Relaxed structures from a DFT study of these cases:
- the reaction Ga(hfac)2* + F* + Hhfac(g) → Ga(hfac)3* + HF(g) at a top Ga atom (originally bonded to 6 F) on GaF3(01-12) at its sixfold site
- the reaction Ga(hfac)3* → Ga vacancy + Ga(hfac)3(g) at a top Ga atom (originally bonded to 6 F) on GaF3(01-12) at its sixfold site
- the reaction Ga* + 3 F* → Ga vacancy + GaF3(g) at a top Ga atom (originally bonded to 6 F) on GaF3(01-12) at its sixfold site
- the reaction Ga* + 3 F* + 3 Hhfac(g) → Ga vacancy + Ga(hfac)3(g) + 3 HF(g) at a top Ga atom (originally bonded to 6 F) on GaF3(01-12) at its sixfold site
- the vacancy left by removing a top Ga atom (originally bonded to 6 F) and 3 F on GaF3(01-12) at its sixfold site
- the etch reaction GaF3(s) + 3 Hhfac(g) → Ga(hfac)3(g) + 3 HF(g) of bulk GaF3 (R-3c)
- a top Ga atom (originally bonded to 6 F) carrying 2 hfac (the surface has 2 F fewer) on GaF3(01-12) at its sixfold site
- a top Ga atom (originally bonded to 6 F) carrying 3 hfac (the surface has 3 F fewer) on GaF3(01-12) at its sixfold site

They can include metastable forms and reference structures, such as a clean host or a free molecule. Learned potentials proposed many of the starting structures, and made any amorphous part.

A slab (C15F159Ga48H3O6), relaxed in r2SCAN+rVV10 with the first 56 atoms held:
231
Lattice="14.2072 0 0 0.9766 14.1736 0 0 0 30" pbc="T T F"
F 6.819 0.623 6
F 13.922 0.623 6
F 3.511 4.167 6.001
F 10.614 4.166 6
F 7.306 7.71 6
F 14.411 7.71 6
F 3.999 11.253 6
F 11.103 11.253 6
F 2.131 0.551 7.268
F 9.235 0.551 7.268
F 4.355 1.89 7.332
F 11.459 1.89 7.331
F 5.927 4.095 7.269
F 13.031 4.095 7.268
F 1.047 5.433 7.332
F 8.151 5.433 7.331
F 2.62 7.638 7.269
F 9.723 7.638 7.268
F 4.843 8.977 7.332
F 11.947 8.977 7.331
F 6.415 11.182 7.269
F 13.519 11.181 7.269
F 1.536 12.52 7.332
F 8.639 12.52 7.331
Ga 0.254 0.226 7.605
Ga 7.357 0.226 7.605
Ga 4.05 3.77 7.606
Ga 11.153 3.77 7.605
Ga 0.742 7.313 7.606
Ga 7.846 7.313 7.605
Ga 4.538 10.857 7.606
Ga 11.642 10.857 7.605
Ga 3.792 0.278 8.02
Ga 10.896 0.278 8.02
Ga 0.484 3.821 8.02
Ga 7.588 3.821 8.02
Ga 4.28 7.365 8.02
Ga 11.384 7.365 8.02
Ga 0.973 10.908 8.02
Ga 8.076 10.908 8.02
F 7.137 2.047 8.249
F 14.241 2.047 8.249
F 2.252 3.317 8.225
F 9.355 3.317 8.225
F 3.829 5.591 8.25
F 10.933 5.591 8.249
F 6.048 6.86 8.226
F 13.151 6.86 8.225
F 7.626 9.134 8.249
F 14.729 9.134 8.25
F 2.74 10.403 8.226
F 9.844 10.403 8.225
F 4.318 12.678 8.249
F 11.421 12.678 8.249
F 6.536 13.947 8.225
F 13.639 13.947 8.225
F 4.557 3.431 9.471
F 11.689 3.443 9.456
F 1.261 6.992 9.459
F 8.361 7.015 9.497
F 12.17 10.539 9.458
F 5.024 10.567 9.508
F 1.752 14.081 9.459
F 8.861 14.065 9.458
F 3.403 0.856 9.711
F 10.507 0.893 9.703
F 7.208 4.426 9.703
F 14.314 4.451 9.697
F 3.954 7.917 9.739
F 11.01 7.981 9.705
F 7.706 11.49 9.716
F 14.809 11.549 9.693
F 5.76 0.865 10.837
F 12.856 0.909 10.835
F 8.127 2.23 10.845
F 1.005 2.267 10.841
F 9.572 4.428 10.831
F 4.826 5.74 10.845
F 1.485 9.356 10.844
F 10.045 11.523 10.834
F 2.478 4.445 10.892
F 11.917 5.804 10.855
F 6.29 7.98 10.902
F 13.371 7.992 10.866
F 12.391 12.896 10.862
F 8.631 9.308 10.966
F 2.965 11.549 10.958
F 5.271 12.836 10.964
Ga 0.456 0.493 11.195
Ga 7.564 0.462 11.2
Ga 4.286 4.006 11.24
Ga 11.375 4.028 11.193
Ga 0.976 7.57 11.209
Ga 11.844 11.116 11.198
Ga 8.053 7.543 11.292
Ga 4.758 11.05 11.328
Ga 0.722 4.044 11.446
Ga 7.829 4.003 11.449
Ga 1.194 11.132 11.442
Ga 4.012 0.459 11.467
Ga 11.119 0.493 11.467
Ga 11.619 7.58 11.462
Ga 8.313 11.099 11.485
Ga 4.548 7.505 11.555
F 2.19 0.08 11.832
F 9.315 0.07 11.832
F 3.728 2.292 11.824
F 10.841 2.322 11.836
F 6.039 3.547 11.818
F 13.12 3.616 11.815
F 7.547 5.813 11.85
F 0.405 5.861 11.833
F 2.683 7.133 11.827
F 4.191 9.352 11.849
F 11.322 9.408 11.831
F 6.534 10.637 11.838
F 13.589 10.713 11.805
F 8.019 12.932 11.835
F 15.091 12.966 11.819
F 9.824 7.138 11.852
F 14.263 1.172 12.948
F 7.196 1.111 12.967
F 11.005 4.679 12.959
F 0.636 8.233 12.987
F 11.445 11.781 12.956
F 3.994 4.61 13.06
F 4.573 0.091 13.199
F 11.647 0.161 13.236
F 8.406 3.628 13.195
F 1.286 3.684 13.191
F 5.023 7.131 13.218
F 12.187 7.257 13.215
F 7.692 8.098 13.156
F 1.693 10.792 13.193
F 8.865 10.799 13.245
F 4.532 11.51 13.194
F 4.944 2.361 14.283
F 6.344 4.718 14.336
F 13.804 11.795 14.347
F 2.471 1.116 14.358
F 13.418 4.578 14.404
F 8.614 5.966 14.408
F 1.548 6.066 14.429
F 12.446 9.586 14.397
F 9.126 13.093 14.45
F 1.999 13.152 14.41
F 9.563 1.054 14.494
F 11.97 2.465 14.46
F 10.1 8.117 14.47
F 6.747 11.57 14.526
Ga 0.673 0.776 14.616
Ga 11.608 4.262 14.626
Ga 12.029 11.374 14.634
Ga 7.755 0.707 14.655
Ga 4.637 4.113 14.715
Ga 1.113 7.858 14.703
Ga 8.323 7.754 14.849
Ga 4.265 0.706 15.006
Ga 8.098 4.216 15.008
Ga 1.014 4.28 14.992
F 2.892 8.212 14.952
Ga 4.988 11.297 15.025
Ga 1.357 11.405 14.98
Ga 11.382 0.702 15.088
Ga 11.897 7.827 15.052
Ga 8.567 11.337 15.095
F 5.14 9.32 15.198
F 9.962 3.835 15.343
F 2.876 3.95 15.271
F 0.788 9.586 15.322
F 3.162 10.955 15.278
F 6.116 0.255 15.372
F 13.251 0.314 15.357
F 0.561 2.432 15.414
F 7.58 2.403 15.379
F 11.53 5.936 15.375
F 13.715 7.327 15.373
F 8.136 9.51 15.431
F 10.43 10.888 15.373
F 11.885 13.035 15.44
F 4.678 13.134 15.371
O 7.162 7.381 16.349
O 5.217 4.089 16.502
Ga 4.048 8.516 16.466
F 3.881 1.443 16.563
F 0.723 4.773 16.649
F 1.036 11.952 16.621
F 11.073 1.269 16.707
F 7.824 4.702 16.685
O 3.8 6.607 16.721
F 9.675 6.696 16.698
F 11.669 8.443 16.671
F 8.338 11.929 16.721
O 5.296 11.129 16.92
O 2.72 9.527 17.337
F 1.251 7.257 17.445
C 7.499 7.003 17.51
C 4.659 3.959 17.62
C 3.196 5.926 17.629
C 8.987 6.842 17.84
F 6.334 13.479 17.865
F 6.194 2.172 17.968
O 5.105 8.625 18.025
C 4.81 11.67 17.959
C 3.572 4.686 18.105
C 2.635 10.483 18.164
C 2.019 6.606 18.34
F 9.394 7.976 18.418
F 14.563 9.822 18.374
C 3.564 11.456 18.523
C 5.354 2.979 18.588
F 9.259 5.831 18.646
C 6.692 6.962 18.647
C 5.787 12.603 18.699
C 5.666 7.854 18.858
H 3.045 4.298 18.964
F 1.264 5.782 19.039
C 1.327 10.479 18.991
F 2.514 7.527 19.191
F 6.755 11.852 19.24
F 4.463 2.263 19.275
F 0.915 11.71 19.283
H 3.287 12.085 19.356
F 6.056 3.722 19.473
H 7.115 6.481 19.518
F 5.191 13.284 19.689
F 1.579 9.857 20.163
C 5.268 8.061 20.338
F 4.365 9.023 20.474
F 4.766 6.918 20.833
F 6.341 8.385 21.071

A slab (C15F159Ga48H3O6), relaxed in r2SCAN+rVV10 with the first 56 atoms held:
231
Lattice="14.2072 0 0 0.9766 14.1736 0 0 0 30" pbc="T T F"
F 6.819 0.623 6
F 13.922 0.623 6
F 3.511 4.167 6.001
F 10.614 4.166 6
F 7.306 7.71 6
F 14.411 7.71 6
F 3.999 11.253 6
F 11.103 11.253 6
F 2.131 0.551 7.268
F 9.235 0.551 7.268
F 4.355 1.89 7.332
F 11.459 1.89 7.331
F 5.927 4.095 7.269
F 13.031 4.095 7.268
F 1.047 5.433 7.332
F 8.151 5.433 7.331
F 2.62 7.638 7.269
F 9.723 7.638 7.268
F 4.843 8.977 7.332
F 11.947 8.977 7.331
F 6.415 11.182 7.269
F 13.519 11.181 7.269
F 1.536 12.52 7.332
F 8.639 12.52 7.331
Ga 0.254 0.226 7.605
Ga 7.357 0.226 7.605
Ga 4.05 3.77 7.606
Ga 11.153 3.77 7.605
Ga 0.742 7.313 7.606
Ga 7.846 7.313 7.605
Ga 4.538 10.857 7.606
Ga 11.642 10.857 7.605
Ga 3.792 0.278 8.02
Ga 10.896 0.278 8.02
Ga 0.484 3.821 8.02
Ga 7.588 3.821 8.02
Ga 4.28 7.365 8.02
Ga 11.384 7.365 8.02
Ga 0.973 10.908 8.02
Ga 8.076 10.908 8.02
F 7.137 2.047 8.249
F 14.241 2.047 8.249
F 2.252 3.317 8.225
F 9.355 3.317 8.225
F 3.829 5.591 8.25
F 10.933 5.591 8.249
F 6.048 6.86 8.226
F 13.151 6.86 8.225
F 7.626 9.134 8.249
F 14.729 9.134 8.25
F 2.74 10.403 8.226
F 9.844 10.403 8.225
F 4.318 12.678 8.249
F 11.421 12.678 8.249
F 6.536 13.947 8.225
F 13.639 13.947 8.225
F 4.542 3.432 9.477
F 11.689 3.445 9.459
F 1.244 6.991 9.466
F 8.355 7.027 9.505
F 12.182 10.542 9.464
F 5.038 10.56 9.493
F 1.747 14.069 9.464
F 8.864 14.07 9.457
F 3.39 0.855 9.709
F 10.518 0.89 9.707
F 7.209 4.417 9.705
F 14.321 4.432 9.707
F 3.945 7.936 9.728
F 11.035 7.991 9.707
F 7.715 11.499 9.714
F 14.772 11.573 9.675
F 5.756 0.867 10.829
F 9.571 4.424 10.834
F 4.812 5.736 10.829
F 1.478 9.349 10.824
F 12.865 0.89 10.856
F 0.996 2.247 10.874
F 8.126 2.233 10.855
F 2.465 4.431 10.921
F 11.93 5.803 10.861
F 6.289 7.995 10.884
F 13.379 7.998 10.91
F 8.64 9.321 10.94
F 2.963 11.547 10.897
F 10.068 11.541 10.855
F 5.274 12.843 10.929
F 12.406 12.894 10.87
Ga 0.462 0.475 11.203
Ga 7.561 0.466 11.2
Ga 11.37 4.031 11.196
Ga 0.976 7.555 11.229
Ga 11.859 11.114 11.205
Ga 4.282 4.009 11.255
Ga 8.052 7.557 11.321
Ga 4.766 11.058 11.298
Ga 1.202 11.123 11.376
Ga 4.015 0.46 11.46
Ga 11.116 0.492 11.475
Ga 0.712 4.031 11.468
Ga 7.824 4.011 11.461
Ga 4.552 7.516 11.524
Ga 11.614 7.579 11.472
Ga 8.321 11.097 11.479
F 2.192 0.06 11.836
F 9.316 0.067 11.832
F 3.717 2.285 11.821
F 10.845 2.318 11.84
F 6.03 3.544 11.819
F 13.112 3.606 11.825
F 7.533 5.817 11.843
F 2.69 7.117 11.795
F 9.833 7.126 11.831
F 4.186 9.371 11.835
F 11.338 9.419 11.841
F 6.533 10.647 11.835
F 13.617 10.728 11.835
F 8.018 12.932 11.821
F 14.608 5.847 11.854
F 0.913 12.938 11.852
F 7.172 1.111 12.961
F 14.25 1.092 12.987
F 11.004 4.677 12.962
F 0.724 8.217 13.024
F 11.547 11.792 12.987
F 3.971 4.592 13.083
F 7.748 8.115 13.135
F 1.735 10.779 13.135
F 4.482 11.593 13.134
F 4.548 0.079 13.199
F 11.652 0.162 13.247
F 1.234 3.618 13.223
F 8.389 3.643 13.206
F 5.012 7.11 13.173
F 12.162 7.277 13.229
F 8.92 10.802 13.22
F 4.88 2.34 14.267
F 6.309 4.686 14.342
F 6.807 11.747 14.35
F 2.413 1.025 14.389
F 9.553 1.084 14.444
F 1.557 5.958 14.399
F 8.571 5.977 14.444
F 12.473 9.596 14.433
F 9.159 13.116 14.4
F 11.954 2.473 14.489
F 13.387 4.573 14.464
F 10.027 8.147 14.524
Ga 7.744 0.712 14.647
Ga 11.569 4.281 14.647
Ga 0.619 0.774 14.673
Ga 4.617 4.102 14.747
Ga 1.241 7.749 14.726
Ga 12.001 11.349 14.685
F 1.894 13.098 14.74
F 3.043 8.031 14.831
F 5.156 9.471 14.821
F 13.872 11.725 14.756
Ga 1.453 11.271 14.885
Ga 5.085 11.346 14.913
Ga 4.262 0.7 15.012
Ga 0.991 4.236 15.025
Ga 8.072 4.248 15.034
Ga 8.166 7.755 14.952
Ga 8.547 11.346 15.045
Ga 11.324 0.729 15.082
Ga 11.823 7.828 15.06
F 9.936 3.819 15.347
F 2.862 3.889 15.306
F 13.753 7.387 15.32
F 3.209 11.076 15.311
F 6.11 0.257 15.379
F 13.19 0.329 15.415
F 7.58 2.401 15.374
F 11.457 5.964 15.367
F 6.335 7.338 15.419
F 0.986 9.533 15.352
F 7.947 9.577 15.376
F 10.401 10.846 15.378
F 11.86 13.03 15.428
F 4.697 13.124 15.384
F 0.535 2.406 15.485
Ga 4.704 8.147 16.085
O 5.273 3.814 16.499
O 4.063 6.374 16.548
F 3.852 1.358 16.596
F 8.42 12.025 16.648
F 10.986 1.238 16.716
F 0.715 4.732 16.681
F 7.786 4.701 16.715
O 8.731 7.356 16.741
F 11.697 8.409 16.703
O 5.738 11.149 16.722
O 3.302 9.283 17.021
F 1.181 11.484 17.045
F 1.516 7.184 17.184
C 3.434 5.839 17.538
C 4.774 3.808 17.644
F 10.436 5.533 17.623
O 5.711 8.48 17.705
C 3.108 10.277 17.761
C 5.258 11.477 17.839
C 8.463 6.865 17.856
F 0.811 9.549 18.023
F 6.267 2.004 18.054
C 3.742 4.63 18.114
C 1.622 10.568 18.08
C 2.266 6.618 18.166
F 6.641 13.372 18.154
C 3.975 11.22 18.298
C 9.613 6.057 18.515
C 5.445 2.849 18.647
C 7.386 7.063 18.732
C 6.261 7.855 18.663
C 6.21 12.27 18.756
F 1.479 5.865 18.908
F 2.717 7.612 18.946
H 3.216 4.333 19.009
F 7.246 11.495 19.083
H 3.624 11.793 19.142
F 1.424 11.236 19.196
F 4.526 2.169 19.34
F 9.145 5.07 19.29
F 10.317 6.894 19.3
F 6.15 3.595 19.518
H 7.537 6.606 19.7
F 5.597 12.636 19.896
C 5.578 8.023 20.048
F 4.686 9.013 20.045
F 4.94 6.883 20.386
F 6.468 8.282 21.012

A slab (C15F159Ga48H3O6), relaxed in r2SCAN+rVV10 with the first 56 atoms held:
231
Lattice="14.2072 0 0 0.9766 14.1736 0 0 0 30" pbc="T T F"
F 6.819 0.623 6
F 13.922 0.623 6
F 3.511 4.167 6.001
F 10.614 4.166 6
F 7.306 7.71 6
F 14.411 7.71 6
F 3.999 11.253 6
F 11.103 11.253 6
F 2.131 0.551 7.268
F 9.235 0.551 7.268
F 4.355 1.89 7.332
F 11.459 1.89 7.331
F 5.927 4.095 7.269
F 13.031 4.095 7.268
F 1.047 5.433 7.332
F 8.151 5.433 7.331
F 2.62 7.638 7.269
F 9.723 7.638 7.268
F 4.843 8.977 7.332
F 11.947 8.977 7.331
F 6.415 11.182 7.269
F 13.519 11.181 7.269
F 1.536 12.52 7.332
F 8.639 12.52 7.331
Ga 0.254 0.226 7.605
Ga 7.357 0.226 7.605
Ga 4.05 3.77 7.606
Ga 11.153 3.77 7.605
Ga 0.742 7.313 7.606
Ga 7.846 7.313 7.605
Ga 4.538 10.857 7.606
Ga 11.642 10.857 7.605
Ga 3.792 0.278 8.02
Ga 10.896 0.278 8.02
Ga 0.484 3.821 8.02
Ga 7.588 3.821 8.02
Ga 4.28 7.365 8.02
Ga 11.384 7.365 8.02
Ga 0.973 10.908 8.02
Ga 8.076 10.908 8.02
F 7.137 2.047 8.249
F 14.241 2.047 8.249
F 2.252 3.317 8.225
F 9.355 3.317 8.225
F 3.829 5.591 8.25
F 10.933 5.591 8.249
F 6.048 6.86 8.226
F 13.151 6.86 8.225
F 7.626 9.134 8.249
F 14.729 9.134 8.25
F 2.74 10.403 8.226
F 9.844 10.403 8.225
F 4.318 12.678 8.249
F 11.421 12.678 8.249
F 6.536 13.947 8.225
F 13.639 13.947 8.225
F 4.535 3.433 9.486
F 11.678 3.453 9.465
F 1.233 7 9.48
F 8.383 7.009 9.476
F 5.065 10.543 9.463
F 12.178 10.539 9.468
F 1.74 14.069 9.472
F 8.863 14.079 9.461
F 3.404 0.86 9.714
F 10.528 0.888 9.71
F 7.211 4.426 9.704
F 14.322 4.415 9.712
F 3.937 7.927 9.731
F 11.043 7.985 9.715
F 7.706 11.52 9.704
F 14.751 11.568 9.67
F 5.762 0.873 10.841
F 9.567 4.442 10.841
F 4.801 5.732 10.829
F 6.288 7.996 10.819
F 1.473 9.332 10.831
F 2.955 11.528 10.813
F 10.072 11.545 10.85
F 12.874 0.882 10.884
F 0.995 2.229 10.89
F 8.131 2.244 10.858
F 2.458 4.418 10.939
F 11.913 5.811 10.881
F 13.378 8.002 10.949
F 8.628 9.337 10.894
F 5.288 12.852 10.909
F 12.41 12.893 10.874
Ga 0.471 0.462 11.225
Ga 7.568 0.48 11.208
Ga 11.361 4.033 11.209
Ga 8.045 7.567 11.247
Ga 4.758 11.062 11.235
Ga 11.864 11.116 11.21
Ga 4.277 4.006 11.271
Ga 0.978 7.545 11.262
Ga 1.206 11.11 11.356
Ga 4.025 0.462 11.475
Ga 11.119 0.494 11.482
Ga 0.703 4.018 11.48
Ga 7.821 4.023 11.463
Ga 4.563 7.512 11.532
Ga 11.614 7.581 11.492
Ga 8.317 11.112 11.459
F 2.211 0.035 11.828
F 9.317 0.069 11.832
F 10.831 2.32 11.842
F 6.036 3.552 11.819
F 13.095 3.601 11.823
F 7.54 5.842 11.831
F 14.589 5.842 11.834
F 2.698 7.132 11.827
F 9.812 7.169 11.842
F 4.208 9.378 11.816
F 6.521 10.678 11.83
F 13.625 10.722 11.838
F 8.021 12.942 11.822
F 3.737 2.279 11.858
F 11.335 9.421 11.852
F 0.936 12.911 11.859
F 0.071 1.017 13.029
F 7.174 1.129 12.972
F 11 4.688 12.982
F 7.683 8.198 13.048
F 4.383 11.644 13.028
F 11.565 11.786 12.991
F 3.97 4.574 13.093
F 0.709 8.214 13.078
F 1.803 10.74 13.095
F 4.566 0.114 13.233
F 1.163 3.578 13.226
F 8.406 3.667 13.204
F 5.098 7.106 13.152
F 8.936 10.796 13.186
F 11.649 0.165 13.252
F 12.143 7.265 13.267
F 1.446 5.926 14.283
F 2.417 0.931 14.38
F 6.304 4.555 14.37
F 8.556 6.033 14.424
F 6.835 11.762 14.36
F 9.177 13.14 14.371
F 9.552 1.086 14.457
F 11.948 2.477 14.488
F 13.349 4.589 14.502
F 10.03 8.111 14.518
F 12.468 9.586 14.459
F 4.842 2.361 14.588
Ga 0.641 0.741 14.736
Ga 7.737 0.731 14.664
Ga 11.551 4.288 14.675
Ga 5.052 11.214 14.705
Ga 12.068 11.363 14.686
F 13.933 11.741 14.704
Ga 4.546 4.191 14.81
Ga 1.152 7.706 14.799
Ga 8.198 7.833 14.763
Ga 1.526 11.198 14.839
F 5.452 9.541 14.854
F 1.936 13.029 14.889
Ga 0.97 4.244 15.045
Ga 8.07 4.254 15.026
Ga 8.584 11.394 14.994
Ga 4.241 0.588 15.08
Ga 11.332 0.741 15.09
Ga 11.829 7.813 15.104
F 2.775 3.728 15.251
F 6.116 0.234 15.404
F 13.197 0.311 15.425
F 7.586 2.395 15.419
F 9.925 3.812 15.351
F 13.684 7.374 15.434
F 2.765 7.893 15.403
F 0.867 9.609 15.429
F 8.169 9.59 15.393
F 3.227 10.883 15.403
F 10.434 10.921 15.365
F 4.782 12.898 15.358
F 11.908 13.037 15.437
F 0.511 2.401 15.505
F 11.395 5.961 15.461
F 6.95 7.441 16.026
O 4.572 5.432 16.2
F 0.728 4.917 16.646
F 8.368 12.07 16.604
F 3.638 0.917 16.683
F 10.992 1.247 16.722
F 7.816 4.765 16.665
F 11.53 8.465 16.698
F 4.815 3.103 17.266
C 3.99 5.283 17.334
O 4.62 8.198 17.342
O 6.529 9.971 17.619
C 3.606 7.652 17.826
F 5.932 12.534 17.76
F 2.744 3.314 17.922
C 3.948 3.873 17.946
Ga 6.474 8.03 17.851
F 1.284 8.173 17.894
F 2.667 9.844 17.91
C 3.41 6.288 18.068
O 8.394 8.03 18.188
C 2.489 8.593 18.32
C 7.274 10.667 18.371
O 6.491 6.169 18.45
C 6.684 12.036 18.74
H 2.716 5.997 18.847
C 8.95 8.984 18.821
F 7.001 3.547 18.883
C 8.465 10.27 18.976
F 7.61 12.931 19.079
F 4.343 3.923 19.225
F 10.716 7.434 19.184
F 8.859 4.555 19.369
F 11.182 9.539 19.438
C 6.915 5.831 19.593
C 10.236 8.603 19.57
H 9.017 10.981 19.571
C 7.563 4.435 19.688
O 5.947 8.509 19.714
F 2.47 8.583 19.662
F 5.886 11.844 19.81
C 6.346 7.877 20.733
C 6.89 6.6 20.755
F 7.493 3.959 20.944
F 9.937 8.514 20.889
H 7.243 6.181 21.683
C 6.192 8.67 22.037
F 7.003 9.737 22.009
F 4.936 9.103 22.167
F 6.501 7.941 23.115

A slab (C15F159Ga48H3O6), relaxed in r2SCAN+rVV10 with the first 56 atoms held:
231
Lattice="14.2072 0 0 0.9766 14.1736 0 0 0 30" pbc="T T F"
F 6.819 0.623 6
F 13.922 0.623 6
F 3.511 4.167 6.001
F 10.614 4.166 6
F 7.306 7.71 6
F 14.411 7.71 6
F 3.999 11.253 6
F 11.103 11.253 6
F 2.131 0.551 7.268
F 9.235 0.551 7.268
F 4.355 1.89 7.332
F 11.459 1.89 7.331
F 5.927 4.095 7.269
F 13.031 4.095 7.268
F 1.047 5.433 7.332
F 8.151 5.433 7.331
F 2.62 7.638 7.269
F 9.723 7.638 7.268
F 4.843 8.977 7.332
F 11.947 8.977 7.331
F 6.415 11.182 7.269
F 13.519 11.181 7.269
F 1.536 12.52 7.332
F 8.639 12.52 7.331
Ga 0.254 0.226 7.605
Ga 7.357 0.226 7.605
Ga 4.05 3.77 7.606
Ga 11.153 3.77 7.605
Ga 0.742 7.313 7.606
Ga 7.846 7.313 7.605
Ga 4.538 10.857 7.606
Ga 11.642 10.857 7.605
Ga 3.792 0.278 8.02
Ga 10.896 0.278 8.02
Ga 0.484 3.821 8.02
Ga 7.588 3.821 8.02
Ga 4.28 7.365 8.02
Ga 11.384 7.365 8.02
Ga 0.973 10.908 8.02
Ga 8.076 10.908 8.02
F 7.137 2.047 8.249
F 14.241 2.047 8.249
F 2.252 3.317 8.225
F 9.355 3.317 8.225
F 3.829 5.591 8.25
F 10.933 5.591 8.249
F 6.048 6.86 8.226
F 13.151 6.86 8.225
F 7.626 9.134 8.249
F 14.729 9.134 8.25
F 2.74 10.403 8.226
F 9.844 10.403 8.225
F 4.318 12.678 8.249
F 11.421 12.678 8.249
F 6.536 13.947 8.225
F 13.639 13.947 8.225
F 4.562 3.416 9.461
F 11.681 3.434 9.451
F 1.24 7.017 9.495
F 8.365 7.013 9.486
F 12.177 10.544 9.459
F 5.033 10.564 9.502
F 1.75 14.076 9.459
F 8.859 14.073 9.462
F 3.399 0.86 9.71
F 10.503 0.892 9.703
F 7.179 4.418 9.7
F 14.297 4.445 9.694
F 3.967 7.925 9.737
F 11.027 8.001 9.697
F 7.71 11.506 9.711
F 14.823 11.523 9.709
F 5.755 0.874 10.839
F 12.854 0.906 10.84
F 0.994 2.255 10.845
F 9.544 4.418 10.824
F 4.828 5.733 10.828
F 11.912 5.796 10.828
F 10.057 11.538 10.836
F 8.1 2.245 10.864
F 2.456 4.424 10.859
F 6.297 7.991 10.889
F 13.401 8.001 10.913
F 1.501 9.341 10.913
F 8.644 9.321 10.934
F 12.396 12.901 10.863
F 2.97 11.539 10.954
F 5.276 12.842 10.955
Ga 0.451 0.48 11.197
Ga 7.558 0.466 11.203
Ga 4.262 4.009 11.208
Ga 11.357 4.029 11.178
Ga 11.857 11.118 11.201
Ga 0.995 7.559 11.297
Ga 8.061 7.558 11.277
Ga 4.765 11.047 11.314
Ga 0.702 4.032 11.439
Ga 7.798 4.021 11.448
Ga 11.632 7.582 11.441
Ga 4.009 0.46 11.464
Ga 11.115 0.494 11.468
Ga 1.207 11.119 11.47
Ga 8.323 11.105 11.473
Ga 4.564 7.502 11.551
F 2.191 0.079 11.835
F 9.309 0.079 11.836
F 3.727 2.298 11.826
F 10.826 2.322 11.829
F 13.101 3.606 11.807
F 7.527 5.832 11.825
F 2.725 7.077 11.808
F 9.83 7.124 11.808
F 11.329 9.413 11.822
F 6.545 10.64 11.828
F 13.597 10.721 11.829
F 8.02 12.936 11.839
F 15.097 12.958 11.828
F 6.002 3.587 11.856
F 0.406 5.833 11.855
F 4.214 9.345 11.86
F 10.945 4.666 12.93
F 7.184 1.124 12.969
F 14.26 1.147 12.957
F 3.882 4.628 13.027
F 11.478 11.791 12.961
F 0.776 8.138 13.12
F 7.734 8.132 13.126
F 4.573 0.128 13.204
F 11.64 0.179 13.242
F 1.277 3.642 13.19
F 8.293 3.674 13.231
F 5.073 7.083 13.201
F 12.219 7.23 13.156
F 1.71 10.812 13.226
F 8.897 10.797 13.226
F 4.53 11.544 13.156
F 10.189 8.251 14.233
F 13.354 4.601 14.331
F 8.476 6.005 14.343
F 2.463 1.108 14.371
F 4.897 2.405 14.362
F 1.566 5.967 14.44
F 12.516 9.603 14.402
F 6.8 11.645 14.438
F 9.552 1.098 14.484
F 11.941 2.49 14.488
F 6.19 4.775 14.532
F 13.845 11.796 14.45
F 2.014 13.132 14.468
F 9.14 13.119 14.468
Ga 0.665 0.746 14.624
Ga 11.553 4.289 14.605
Ga 12.059 11.379 14.638
Ga 7.754 0.736 14.654
Ga 4.507 4.152 14.662
Ga 8.505 7.817 14.784
F 3.039 8.155 14.819
Ga 1.203 7.768 14.925
F 5.238 9.338 14.931
Ga 5.049 11.261 14.95
Ga 4.25 0.679 15.023
Ga 0.931 4.256 14.957
Ga 8.064 4.262 15.044
Ga 11.907 7.844 14.976
Ga 1.417 11.36 15.04
Ga 11.366 0.715 15.093
Ga 8.578 11.338 15.062
F 9.912 3.854 15.336
F 11.365 5.989 15.263
F 13.652 7.274 15.263
F 3.238 10.917 15.309
F 10.441 10.866 15.331
F 6.115 0.276 15.355
F 13.233 0.32 15.37
F 0.548 2.418 15.398
F 7.548 2.434 15.397
F 2.855 3.95 15.394
F 8.042 9.492 15.383
F 0.891 9.554 15.384
F 11.867 13.045 15.43
F 4.704 13.089 15.351
Ga 4.347 8.25 16.184
O 4.131 6.315 16.395
O 8.997 7.212 16.496
F 3.868 1.347 16.601
F 0.455 4.701 16.596
F 11.511 8.417 16.585
F 11.026 1.272 16.71
F 5.162 3.869 16.701
F 7.776 4.784 16.692
F 1.147 11.889 16.698
F 8.405 11.861 16.715
O 1.501 7.328 16.818
O 5.589 11.099 16.809
O 6.075 8.056 17.031
C 3.716 5.617 17.417
O 3.317 9.265 17.38
F 10.82 5.782 17.736
C 8.864 7.161 17.735
C 4.707 4.539 17.846
C 1.475 6.52 17.756
C 5.052 11.682 17.795
F 6.535 13.536 17.767
C 2.558 5.686 18.123
F 13.383 7.005 18.078
C 3.044 10.307 18.06
C 6.546 7.944 18.212
F 0.794 9.551 18.29
C 3.775 11.46 18.285
F 5.776 5.072 18.416
C 10.008 6.465 18.52
F 4.207 3.615 18.635
C 7.831 7.602 18.561
C 5.968 12.65 18.573
C 14.436 6.482 18.675
H 2.408 4.993 18.936
C 1.792 10.132 18.944
H 3.386 12.139 19.026
F 14.152 5.245 19.087
F 10.705 7.385 19.197
F 4.41 7.61 19.184
F 6.923 11.936 19.18
F 9.482 5.614 19.417
C 5.606 8.178 19.412
F 1.358 11.276 19.461
F 5.29 13.32 19.518
H 8.025 7.507 19.617
F 5.412 9.49 19.598
F 0.512 7.207 19.776
F 2.15 9.328 19.971
F 6.074 7.672 20.55
